Simulation summary

MACE-MPA-0 (machine-learned potential) predicts that the point defect Y_Sc in thortveitite-type Sc2Ge2O7 (1 out of 6) has a ΔE_sub of -0.5 eV.
PBEsol predicts that NbFe4Pt5 in P4/mmm has a volume per atom of 14 Å³ per atom.